monoclinic Ga2O3, C atom occupying an O lattice site, charge -1, spin 1/2, on the O site with 3 Ga at a mean 1.87 Å, about Cs symmetry, nucleus: Ga with 1 C at 1.90 Å and 5 O at 1.97 to 2.24 Å, 1.9 Å from the atom with the most spin / DD-PBE0 on HSE06 geometries (remark: the isotropic part lacks core polarization) / ⁶⁹Ga isotropic hyperfine coupling -222 MHz / ⁶⁹Ga anisotropic hyperfine parameter b (A∥ = a + 2b) 6.54 MHz
GaN, Mg–Mn defect pair (Mg_Ga–Mn_Ga), charge +1, spin 1, about Cs symmetry, nucleus: Ga with 4 N at 1.93 to 2.02 Å, 3.2 Å from the atom with the most spin, mean of 2 alike / PBEsol on HSE06 geometries (remark: the isotropic part lacks core polarization) / ⁶⁹Ga isotropic hyperfine coupling 25.2 MHz / ⁶⁹Ga anisotropic hyperfine parameter b (A∥ = a + 2b) 2.84 MHz
zinc-blende GaAs (F-43m), Ga on As's site next to interstitial H, charge 0, spin 1/2, about Cs symmetry, nucleus: Ga with 3 As at 2.43 to 2.45 Å, 1 Ga at 2.57 Å and 1 H at 2.74 Å, 2.57 Å from the atom with the most spin / PBEsol on HSE06 geometries (remark: the isotropic part lacks core polarization) / ⁶⁹Ga isotropic hyperfine coupling 254 MHz / ⁶⁹Ga anisotropic hyperfine parameter b (A∥ = a + 2b) 48.1 MHz
GaP, O–Te defect pair (O_P–Te_P), charge +1, spin 1/2, about C1 symmetry, nucleus: Ga with 4 P at 2.36 Å, 3.87 Å from the atom with the most spin, the higher in isotropic coupling's size of 2 such / DD-PBE0 on HSE06 geometries (remark: this charge is never the stable one; the isotropic part lacks core polarization) / ⁶⁹Ga isotropic hyperfine coupling 108 MHz / ⁶⁹Ga anisotropic hyperfine parameter b (A∥ = a + 2b) 4.81 MHz